Calculated properties

| formula | case | theory | remark | result |
|---|---|---|---|---|
| loss of one H atom from adsorbed CH3CH2OH to the Ir(111) surface, leaving CH3CH2O* and H*, at a CO precoverage of 7.8 per nm² | 1.03 nm² surface supercell | harmonic transition-state theory on RPBE//rev-vdW-DF2 | the layer rearranges into a higher form than its reference, and a lower one may exist | log₁₀(k_−1/s⁻¹), reverse step, per site with θ = 1 for each reacting adsorbate, T = 300 °C 9.3 |
| surface reaction SiH4_ads → SiH3_ads + H_ads on Mo(321) with 7.2 × 10¹⁴ cm⁻² of preadsorbed Cl | 1.11 nm² surface supercell | harmonic transition-state theory on optB88-vdW//rev-vdW-DF2 | the same calculation in rev-vdW-DF2 missed its lab check on clean surfaces' barriers | log₁₀(k_−1/s⁻¹), reverse step, per site with θ = 1 for each reacting adsorbate, T = 300 °C 0.8; log10 of the reactive sticking probability at 300 °C, assuming no blocking by the layer 0.0 |